Simulation summary

| Formula | Theory | Co-Br distance to the leaving ligand in the reactant [Å] | Total Wiberg-Mayer bond order to the leaving ligand | Relaxed force constant of the bond that breaks [N/m] | Bader charge on the leaving ligand in the reactant [e] | Electronic dissociation energy to unrelaxed fragments [kJ/mol] |
|---|---|---|---|---|---|---|
| gas-phase reaction CoBr3 → CoBr2 + Br | PBE0-D3(BJ) | 2.223 | 0.83 | 213 | -0.39 | 202 |